CaLaNiCu (Amm2), (110) surface, 8.5 Å film
functional: r²SCAN
surface energy σ: 0.83 J/m2

(010) In3YLa2Te6 surface (C2/m, monoclinic), 6.7 Å film
functional: LDA
conduction band minimum below the vacuum level: 3.83 eV